formula; symmetry; case; method; result
Co3Ni2Pt4 (001); C2/m, monoclinic; slab: large; DFT (r2SCAN); r²SCAN ΔE_ads(O) 1.73 eV
CsTi2W5Si14N28 (010); Pm, monoclinic; -; DFT (r2SCAN); r²SCAN ΔE_ads(O) 3.27 eV
TiPd8 (100); I4/mmm, tetragonal; slab: large; DFT (r2SCAN); r²SCAN ΔE_ads(O) -0.36 eV
Co2RhPt (100); P2/m, monoclinic; slab: large; DFT (r2SCAN); r²SCAN ΔE_ads(O) -0.09 eV
Pt4B (001); P4/nmm, tetragonal; -; DFT (r2SCAN); "r²SCAN ΔE_ads(O) -0.10 eV; r²SCAN ΔE_ads(C) 1.66 eV; E_ads(C) − E_ads(O) (r2SCAN) 1.76 eV"
Ti4NiCd2 (001); I4/mmm, tetragonal; slab: large; DFT (r2SCAN); r²SCAN ΔE_ads(O) 0.41 eV
AgTe3; Im-3m; (100) surface, slab: large; DFT (r2SCAN); "r²SCAN ΔE_ads(O) 2.13 eV; adsorption energy of OH calculated with the r²SCAN functional 1.07 eV; ΔE(O*) − ΔE(OH*) computed with r2SCAN 1.06 eV"
Pt3Ag2Au4; Cm; (001) surface, slab: large; DFT (r2SCAN); "r²SCAN ΔE_ads(O) 1.41 eV; adsorption energy of OH calculated with the r²SCAN functional 0.60 eV; ΔE(O*) − ΔE(OH*) computed with r2SCAN 0.82 eV"
MnNi2Pt3; P4/mmm; (113) surface; DFT (r2SCAN); r²SCAN ΔE_ads(O) 0.19 eV
Fe4Ir3Al; P21/m; (001) surface, slab: large; DFT (r2SCAN); r²SCAN ΔE_ads(O) -0.13 eV
PdPt2Au2 (001); C2/m, monoclinic; slab: large; DFT (r2SCAN); "r²SCAN ΔE_ads(O) 2.60 eV; adsorption energy of OOH calculated with the r²SCAN functional 4.27 eV; ΔE(O*) − ΔE(OOH*) computed with r2SCAN -1.67 eV"